Within vdW-DF-cx, fluorite-type barium fluoride is found to have a unit-cell parameter a of 6.171 Å. Experiment gives BaF2 (Fm-3m) a = 6.2 Å (cF12).